Computed values

With LAK on r2SCAN geometries, we obtain for a Zn atom (bonded to 4 O; 3.28 Å from the defect) at an O vacancy (charge +2; the missing O was bonded to 1 In, 1 Ga and 1 Zn; nearest metals In at 2.6 Å, Zn at 2.7 Å, Zn at 2.8 Å, Ga at 2.9 Å and In at 3.1 Å) in InGaZnO4 quenched into the amorphous state at 270 K ps⁻¹ (remark: such values missed their lab check; a learned potential made the glass; includes a lasting rearrangement of the glass) a ⁶⁷Zn quadrupole coupling constant (C_Q) of 33.6 MHz.
With rev-vdW-DF2//r2SCAN+rVV10, we obtain for the etch reaction ZnF2(s) + 2 pyridine(g) → ZnF2(py)2(g) (py = pyridine) of periodic bulk crystal of ZnF2 in P42/mnm (remark: only r2SCAN+rVV10 has a lab check's verdict) an overall reaction energy per atom removed of 0.30 eV.
Calculations on the gas-phase dissociative ionization e⁻ + IrMeF3 → IrF3⁺ + CH3 + 2 e⁻ with ωB97M-V//ωB97X-D3(BJ) (remark: not checked against measurements; includes a large, rough spin-orbit shift; a ground state's spin is unsure) yield a thermodynamic threshold energy at 0 K of 12.93 eV.
Calculations on an orthorhombic (Pca2_1) Hf0.5Zr0.5O2(111) ferroelectric capacitor with Ru(0001) electrodes at zero bias (6 cation planes thick, ordered alloy, hcp Ru strained to fit the film, abrupt single-domain model, polarization counted from cubic fluorite, with 1 O removed for each outermost cation at its top interface, polarized toward the top interface) with r2SCAN+rVV10 (remark: not checked against measurements; includes any change in the interface's reconstruction) yield an O extraction energy from the stoichiometric interface (μ_O from O2 at 0 K, no correction applied) of 4.40 eV per O removed.
With DFT (r2SCAN), we obtain for an In atom (bonded to 6 O at 2.10 to 2.36 Å) in non-crystalline In-Ga oxide of metal composition In:Ga = 1:1 (quenched structure 4, no defects) (remark: such values missed their lab check, which had only other elements; a learned potential made the glass) a ¹¹⁵In quadrupolar coupling constant C_Q of -179 MHz and an asymmetry η_Q of the quadrupole coupling tensor of 0.29.
Calculations on Ni-site Pd (PdNi) in B2 NiAl with DFT (r2SCAN) (remark: not checked against measurements) yield a one third of the trace of the isotropic elastic dipole tensor, Tr(P)/3 (positive if the defect expands the lattice) of 5.9 eV.
With PBEsol ΔSCF on r2SCAN+rVV10 geometries, we obtain for a Cl atom (bonded to Ti; Cl-Ti 2.25 Å) of intact adsorbed TiCl4 on amorphous Al2O3 with 7.2 F atoms/nm² (adsorbed at a surface density of 0.90 × 10¹⁴ per cm²) (remark: not checked against measurements; one small patch, and a learned potential made the glass; the surface is metastable, as it has a lower form; partly dissociated, with a bond stretched by over 18%; a bond of the surface opens) a Cl 2p3/2 binding energy minus that of Cl bonded to Ti in gaseous TiCl4 of -1.29 eV.
With DD-PBE0, we obtain for Au substituting for Si at the Σ5 (210)[001] symmetric tilt grain boundary in diamond-cubic Si (charge state 0, one solute atom per 0.99 nm²) (remark: not checked against measurements) an impurity segregation energy from substitutional solution in bulk silicon, energetically most favourable site (negative if bound) of -0.77 eV.